Computed values

Within r²SCAN, the B12F12K2 (0 1 0) surface (C2/c) (top layer 2 F, then half a layer of K and 2 F) is found to have a surface energy γ of 0.16 J/m2.
Within r²SCAN, the O3RuSr (3 1 -2) surface (C2/m) (top layer O3RuSr, then O3RuSr) is found to have a surface energy γ of 1.01 J/m2.
Within r²SCAN, the SbSc3Se2 (1 0 -1) surface (C2/c) (top layer SbSc3Se2, then SbSc3Se2) is found to have a surface energy γ of 0.47 J/m2.
the Ba6Bi3O2 (1 0 1) surface (I4/mmm) (top layer Ba, then O) was studied in r2SCAN+rVV10, where its surface energy γ equals 0.54 J/m2.
Within r²SCAN, the La2Sn5 (1 7 1) surface (Cmmm) (top layer La2Sn5, then La2Sn5) is found to have a surface energy γ of 0.62 J/m2.
The (110) surface of Co2FeO4 (Imma) (ending in half a plane of Co over CoFeO4) was studied in r2SCAN+U, where its surface energy γ equals 1.38 J/m2.
Within r²SCAN, the (001) surface of IrIn3 (P42/mnm) (ending in In over IrIn) is found to have a surface energy γ of 0.90 J/m2.
the Bi2CuKS4 (1 3 0) surface (Cmc21) (top layer Cu, then K) was studied in r²SCAN, where its surface energy γ equals 0.28 J/m2.
The (100) surface of Nb8Ru (I4/mmm) (ending in 3 Nb over Nb2Ru) was studied in r²SCAN, where its surface energy γ equals 2.78 J/m2.
the beta-HgS (1 0 0) surface (F-43m) (top layer half a layer of Hg, then S) was studied in r2SCAN+rVV10, where its surface energy γ equals 0.31 J/m2.
the C6H12N2NiO6 (0 0 1) surface (P21) (top layer H, then OH2 (out of CONH3), C (out of CH), COH, H (out of CH), CNH (out of CONH3) and O) was studied in r2SCAN+U+rVV10, where its surface energy γ equals 0.21 J/m2.
Within r²SCAN, the InLa3NiS7 (10-10) surface (P63) (top layer S, then S and La) is found to have a surface energy γ of 0.62 J/m2.